DFT results

## V_O–S complex near the a-Al2O3/a-InGaZnO4 interface, 0.6 Å into the a-Al2O3 from interface 1
TASK results
remark: one site in one model; shallow levels aren't counted; the passivant doesn't stay bonded at the defect; includes a wider rearrangement of the stack; a more oxidized form may be more stable; its depth differs with its charge
stable charge with the Fermi level at the VBM of amorphous InGaZnO4: 6 e